DFT results

Crystal, Case, Theory, Minimum interatomic distance between Mo of the adsorbed molecule and O of the inhibitor layer [Å], Height of the precursor's Mo relative to the undisturbed layer's topmost non-H atom [Å], net Bader charge of the adsorbed molecule [e]
bare (110) face of molybdenum, "MoO2Cl2 adsorbed on a full inhibitor layer of methanesulfonic acid (bound by MeSO3H → CH3SO3* + ½ H2; 5.9 per nm²), 1.54 nm² of surface per supercell", r2SCAN+rVV10, 2.27, 2.2, -0.30